{"formula": "W3Mo3Si2", "sg": "R32", "case": "-1% biaxial strain in the (0001) plane", "xc": "r2SCAN meta-GGA", "total energy per atom referenced to zero strain [meV/atom]": 4.440, "mean in-plane normal stress in the tension-positive convention [GPa]": -4.900}
{"formula": "Pb4Ga4GeS12", "sg": "P-421c", "case": "+3.6% biaxial strain in the (001) plane, other dimensions held", "xc": "PET-OMAD-S (machine-learned potential)", "total energy per atom referenced to zero strain [meV/atom]": 12.60, "mean in-plane normal stress in the tension-positive convention [GPa]": 2.152}
{"formula": "C10H6Cl2N2O4", "sg": "P-1", "case": "+1% biaxial strain in the (001) plane", "xc": "rVV10", "total energy per atom referenced to zero strain [meV/atom]": 0.169, "mean in-plane normal stress in the tension-positive convention [GPa]": 0.232}
{"formula": "CdSr2GeN", "sg": "P21/m", "case": "-1% biaxial strain in the (001) plane", "xc": "PET-MAD-S 1.6 (machine-learned potential)", "total energy per atom referenced to zero strain [meV/atom]": 1.417, "mean in-plane normal stress in the tension-positive convention [GPa]": -0.963}
{"formula": "Mn3GaVSe8", "sg": "R3m", "case": "+1% biaxial strain in the (0001) plane", "xc": "MACE-MPA-0 (machine-learned potential)", "total energy per atom referenced to zero strain [meV/atom]": 1.127, "mean in-plane normal stress in the tension-positive convention [GPa]": 0.827}
{"formula": "Ga2In3AsSb4", "sg": "R3m", "case": "+0.5% biaxial strain in the (0001) plane", "xc": "PET-OMAD-S (machine-learned potential)", "total energy per atom referenced to zero strain [meV/atom]": 0.426, "mean in-plane normal stress in the tension-positive convention [GPa]": 0.441}
{"formula": "nickel tungstate", "sg": "P2/c", "case": "+2% biaxial strain in the (010) plane", "xc": "SevenNet-0 (machine-learned potential)", "total energy per atom referenced to zero strain [meV/atom]": 5.726, "mean in-plane normal stress in the tension-positive convention [GPa]": 4.076}
{"formula": "SiN2", "sg": "Pa-3", "case": "+2.4% biaxial strain in the (001) plane", "xc": "DFT (PBEsol)", "total energy per atom referenced to zero strain [meV/atom]": 20.02, "mean in-plane normal stress in the tension-positive convention [GPa]": 17.51}
{"formula": "Mg4Ca4Si3Ge", "sg": "I4mm", "case": "+1% biaxial strain in the (001) plane", "xc": "SOGGA11", "total energy per atom referenced to zero strain [meV/atom]": 1.034, "mean in-plane normal stress in the tension-positive convention [GPa]": 0.750}
{"formula": "NaTaF6", "sg": "Fm-3m", "case": "+1% biaxial strain in the (111) plane", "xc": "DFT (PBEsol)", "total energy per atom referenced to zero strain [meV/atom]": 0.202, "mean in-plane normal stress in the tension-positive convention [GPa]": 0.203}
{"formula": "Be2Hg2SeTe3", "sg": "P3m1", "case": "+1.6% biaxial strain in the (10-10) plane", "xc": "PET-OMAD-S (machine-learned potential)", "total energy per atom referenced to zero strain [meV/atom]": 3.782, "mean in-plane normal stress in the tension-positive convention [GPa]": 1.435}
{"formula": "AuCoBa2N", "sg": "P4/mmm", "case": "-0.5% biaxial strain in the (001) plane", "xc": "PET-OMat-S (machine-learned potential)", "total energy per atom referenced to zero strain [meV/atom]": 0.493, "mean in-plane normal stress in the tension-positive convention [GPa]": -0.658}